crystal, space group, case, method, remark, electron effective mass [m_e], measured
AlGaPAs, Pmm2, 1 + 1 superlattice, GLLB-SC, -, 0.33, -
wurtzite ZnTe, "P6_3mc, no. 186", -, DFT (PBEsol), -, 0.07, "ZnTe (cubic, F-43m): electron mass 0.122 m_e"
monoclinic Sn2TeS3, "C2, no. 5", -, DFT (PBEsol), -, 0.24, -
rhombohedral Li2TaNbO6, "R3, no. 146", superlattice with 1/1 periodicity, r2SCAN meta-GGA, doubtful, 1.30, -
GaBP2O8, P-4, 1 + 1 superlattice, DFT (PBEsol), -, 0.64, -
trigonal ZrSnSe4, "P3m1, no. 156", -, RPBE, -, 0.45, -
MgCdTe2, P-4m2, -, mBJ, -, 0.20, -
monoclinic Al2Ga2P2AsSb, "C2, no. 5", superlattice with 1/1 periodicity, RPBE+D3, -, 0.16, -
monoclinic Sc2In2AlGaN6, "Cm, no. 8", superlattice with 2/2 periodicity, DFT (PBE), -, 0.22, -
hexagonal Cd2SSe, "P6_3mc, no. 186", -, DFT (PBEsol), -, 0.08, -
monoclinic SnGeSSe, "Pm, no. 6", -, MS2, -, 0.32, -
hexagonal WSeS, "P-6m2, no. 187", superlattice with 2/2 periodicity, DFT (PBEsol), doubtful, 0.43, -
monoclinic Ga3PAsSb, "Cm, no. 8", -, DFT (PBE), -, 0.04, -
AlGaN2, P3m1, 1 + 1 superlattice, DFT (PBE), -, 0.23, -
monoclinic GeSiO4, "P2_1, no. 4", -, DFT (PBEsol), -, 0.57, -
orthorhombic CdHgZn2Se2Te2, "Pmm2, no. 25", superlattice with 1/1 periodicity, mBJ, -, 0.14, -
tetragonal Cd4S2TeSe, "P-4m2, no. 115", superlattice with 1/1 periodicity, PBE+D3(BJ), -, 0.08, -
trigonal ScAlB2N4, "P3m1, no. 156", superlattice with 1/1 periodicity, r2SCAN meta-GGA, -, 1.24, -
triclinic In2MgZnSi2N6, "P1, no. 1", superlattice with 2/2 periodicity, r²SCAN+D4, -, 0.27, -
Al3AsSb2, P3m1, -, DFT (PBE), -, 0.08, -
Mg2TeSe, P4/mmm, 1 + 1 superlattice, GLLB-SC, -, 0.28, -
trigonal AlInB2N4, "P3m1, no. 156", superlattice with 1/1 periodicity, WC, -, 0.49, -
orthorhombic Li3PSe2S2, "Fmm2, no. 42", superlattice with 1/1 periodicity, DFT (PBE), doubtful, 1.09, -
monoclinic In3AlAs2P2, "Cm, no. 8", superlattice with 2/2 periodicity, DFT (PBEsol), -, 0.05, -
ScGaInN3, Pm, 1 + 1 superlattice, DFT (PBEsol), -, 0.21, -
Al3PAs2, Imm2, -, r2SCAN meta-GGA, doubtful, 0.32, -
monoclinic MoWO6, "P2_1/m, no. 11", superlattice with 2/2 periodicity, r2SCAN meta-GGA, doubtful, 0.26, -
tetragonal SrS2, "I4/mmm, no. 139", -, DFT (PBEsol), -, 0.91, -
Zr2GeSiO8, I-4, -, DFT (PBEsol), -, 1.79, -
orthorhombic KTlPb2I6, "Amm2, no. 38", superlattice with 1/1 periodicity, DFT (PBEsol), -, 0.37, -
tetragonal In2PAs, "P-4m2, no. 115", -, r2SCAN meta-GGA, -, 0.04, -
orthorhombic SiS2, "Ibam, no. 72", -, DFT-LDA, -, 0.89, -